DFT results

At the LDA level, a sheet of W3SeS5 shows an ω_max(Γ) of the simulation cell of 433.2 1/cm. According to PBE, In5GaP3As3 [P31m] has an ω_max(Γ) of the simulation cell of 309.8 1/cm and a mixing energy relative to In₂PAs and Ga₂PAs in the P3m1 structure of 12.54 meV/atom. According to SevenNet-0 (machine-learned potential), TaNbTe8 [P422] has an ω_max(Γ) of the simulation cell of 120.6 1/cm. According to MACE-MPA-0 (machine-learned potential), Hf3Mo2WN6 [P-62m] (remark: doubtful: it relaxed to a cell whose proportions differ from the given one's by over 8%) has an ω_max(Γ) of the simulation cell of 477.8 1/cm.